{"formula": "Nb3Au(100) [Pm-3n] on top of CaTiO3(010) [Pnma]", "xc": "r2SCAN+rVV10", "remark": "this method failed a lab check: work of separation", "ideal work of separation [J/m²]": 3.11}